Computed values

Task: estimate the r²SCAN result for orthorhombic Ag2 Al1 La1 S4 (space group I222).
Answer: mean atomic volume 21.6 Å³/atom

Q: What does r²SCAN give for triclinic Ba1 F5 H6 N3 Zn3 (space group P1)?
A: The mean atomic volume is 13.1 Å³/atom.

Q: What does r²SCAN give for rhombohedral C4 Hf1 W1 Zr2 (space group R-3m)?
A: The mean atomic volume is 12.1 Å³/atom.

Q: What does r²SCAN give for SrRuSb2 (space group Cmcm)?
A: The mean atomic volume is 24.7 Å³/atom.